Computed values

Ir2In3 [P-3m1] | r²SCAN+rVV10 | G-modulus: 56 GPa | elastic modulus: 149 GPa
Cu2TiMo3Se8 [No. 166] | r²SCAN+rVV10 | G-modulus: 44 GPa | elastic modulus: 112 GPa
Ge2Ir3O10(100) surface [No. 65], slab: large | BEEF-vdW, on RPBE's structures | BEEF-vdW oxygen adsorption energy E_ads: 3.56 eV | BEEF-vdW-computed energy of adsorption for OOH: 3.65 eV | difference in adsorption energies (O minus OOH) at the BEEF-vdW level: -0.09 eV
Cu3Be2Ga3Te8 [No. 81] | r²SCAN+rVV10 | G-modulus: 31 GPa | elastic modulus: 79 GPa
Ba31YO31N [No. 12] | DFT (PBEsol) | G-modulus: 36 GPa | elastic modulus: 94 GPa
CrZr30TiO15N33 [No. 1] | r2SCAN meta-GGA (remark: the magnetic order is undecided) | largest local moment: 0.92 Bohr magnetons | saturation magnetisation μ_0M_s: 0.01 T | energy advantage of parallel spin alignment over the best alternative arrangement: 0.0 meV per magnetic atom
Ti26IrN27 [No. 225], treated as non-magnetic | r2SCAN meta-GGA | volume per atom: 9.5 Å³ per atom
Cs3W2N5 [No. 164] | r2SCAN meta-GGA | G-modulus: 15 GPa | elastic modulus: 41 GPa
Ta2Ni3Pd3 [No. 99] | r2SCAN meta-GGA | bulk modulus: 235 GPa
BaY4Ge5(010) surface [No. 63] | r2SCAN meta-GGA | electron work function: 2.52 eV
Ba8AcZn3Ta6O27 [No. 162] | r2SCAN meta-GGA | net spin moment: 0.00 Bohr magnetons per atom
CuNi3O5 [Cm] | r2SCAN meta-GGA | mass per unit volume: 6.09 g/cc | E_compound − E_competing phases: 213 meV per atom | atomization energy per atom: 4.40 eV per atom
Ca3CuFe12Ti16O48 [No. 8] | r²SCAN+U | mass per unit volume: 4.75 g/cc | E_compound − E_competing phases: 55 meV per atom
Rb2MgAlGe2(010) surface [No. 49] | r2SCAN meta-GGA | adsorption energy of the undissociated H2O molecule with the r²SCAN meta-GGA: -0.62 eV
W7Sb4Se14 [No. 147] | r²SCAN+D4 | mass per unit volume: 7.83 g/cc | E_compound − E_competing phases: 34 meV per atom
NiRhAs [P4/nmm], (111) surface, no spin | r²SCAN+rVV10 | electron work function: 4.99 eV
Y2Zn3N4 [No. 11] | HSE06 hybrid DFT | calculated energy gap: 2.60 eV
Ni4IrB3(310) surface [No. 140], treated as non-magnetic | r2SCAN meta-GGA | γ_surf: 1.83 J/m2
Cu3Nb4O11 [No. 167] | r2SCAN meta-GGA (remark: the magnetic order is undecided) | net spin moment: 0.05 Bohr magnetons per atom
LaAl(CN2)3(11-20) surface [No. 161] | r2SCAN meta-GGA | γ_surf: 0.48 J/m2
V4WC4 [No. 87] | r2SCAN meta-GGA | G-modulus: 182 GPa | elastic modulus: 447 GPa
NiMnSn2O6 [No. 148], element: Mn | PBEsol+U+V | average linear-response Hubbard U: 6.61 eV | mean extended Hubbard parameter V for metal–ligand pairs (linear response): 0.81 eV | d character of the VBM (PBEsol+U+V): 24 %
RbB5C [No. 83] | r²SCAN+rVV10 | mass per unit volume: 3.47 g/cc | E_compound − E_competing phases: 7 meV per atom | atomization energy per atom: 5.84 eV per atom
Y12PdBi6Se5 [No. 12] | r2SCAN meta-GGA | volume per atom: 27.8 Å³ per atom